Formula & Space group & Functional & Density of states within about 0.4 eV of the Fermi energy [states/eV per atom] \\
\hline
ZrIrGa5 & P4/mmm & r²SCAN+SOC & 0.342 \\